Simulation summary

Ga₂ScB₃N₆ (No. 156); PBE; formation energy per atom -0.49 eV atom⁻¹
TiSSe (P-3m1), +2% uniaxial strain along [1-100]; PBE+D3(BJ); average volume per atom 19.4 A^3/atom